Calculated properties

Within PBEsol+U, AgF2 (space group Cmce) is found to have a high-frequency dielectric constant of 4.85, an ionic dielectric constant ε_ion of 3.64, a real part of the refractive index of 2.20, a birefringence of 0.690, an optical reflectivity at photon energies below Eg of 0.141 and an electronic polarisability of 5.60 Å³ per formula unit.